DFT results

formula & system & theory & remark & result \\
\hline
the third transition state in the aqueous cleavage of the Mo-O bond of MoO2(OH)-OMoO2OH (a cluster model of MoO3) by HO2⁻ (keeping its O-O bond) & 3 further explicit waters, etchant at 1 mol/L, a path on which the metal first binds the new group; at this point: Mo-O breaks & ωB97M-V/SMD//B3LYP-D4 & - & Wiberg bond index (WBI) for the Mo-O bond to the departing group 0.06 \\
amorphous In-Ga oxide (In:Ga = 1:2) & 16 O atoms (those within 4 Å of the defect) at an O vacancy holding one H (charge -1; as H on metal; the missing O was bonded to 1 In and 2 Ga; nearest metals Ga at 1.6 Å, In at 1.7 Å, Ga at 2.1 Å, Ga at 3.2 Å and Ga at 3.8 Å) & r2SCAN meta-GGA & not checked against measurements; a learned potential made the glass; metals trap two of the electrons, and in HSE06 such forms are almost never as stable as charge +1; without the cell's charged background, about 0.2 eV higher per unit of positive charge & average defect-induced change in the initial-state O 1s binding energy of the same atoms -0.16 eV \\
interstitial F in amorphous Ga-Zn-O with an Ga/Zn atomic ratio of 2/1 & EF at the CBM, referenced to ½F2 & HSE06 (relaxed in HSE06) & a learned potential made the glass; not checked against measurements & formation energy spread (1σ) over sites at charge -1 0.32 eV \\
c-indium oxide & Se_O center, total magnetization (μB): 1 for q = +1, 0 for q = 0 & r2SCAN meta-GGA & one charge is never the lowest (negative U); the host also self-traps holes; such barriers missed their lab check, and real ones can be far lower & Marcus activation energy for hole capture by the defect in charge state 0 0.00 eV \\
dissociation of BH2OCH(CH2N(CH3)2)(CH3)* into BHOCH(CH2N(CH3)2)(CH3)* and H* on Ni(111) & - & harmonic transition-state theory on r²SCAN+rVV10//rev-vdW-DF2 & the same calculation in rev-vdW-DF2 missed its lab check on barriers; a lower, chelated state may have been missed & base-10 logarithm of the forward reaction rate constant in s⁻¹ at 200 °C 13.0; base-10 logarithm of the forward reaction rate constant in s⁻¹ at 300 °C 13.1; base-10 logarithm of the forward reaction rate constant in s⁻¹ at 400 °C 13.1 \\
oxygen vacancy (V_O) close to the interface between amorphous Al2O3 and amorphous SiO2 & 5.2 Å into the a-Al2O3 from interface 1 & r2SCAN meta-GGA & one site in one model; a metastable level in HSE06; the glass itself may hold the carrier; the same calculation in HSE06 missed its lab check & (-1/-2) charge transition level above the a-Al2O3 VBM 4.04 eV \\
C2 adsorbed on Al-terminated NiAl(100) & - & optB88-vdW//rev-vdW-DF2 & the same calculation in rev-vdW-DF2 missed its lab check & formation energy (reference species: CH4(g), H2(g)) 3.01 eV \\
alpha-cristobalite SiO2 (101) surface carrying 4.9 × 10¹⁴ single silanols/cm² & band of the antisymmetric deformation of CH3 bonded to Si (6 modes per cell) at the reacting site before the step O-SiMe3* + HfCl4 → O-HfCl3* + SiMe3Cl (earlier: SiMe3(NMe2) binds at O-H and loses NMe2 as HNMe2), simulation cell of 1.6 nm² & DFT (PBEsol) & such values missed their lab check in r2SCAN+rVV10 & harmonic vibrational frequency (intensity-weighted average) 1388 cm-1 \\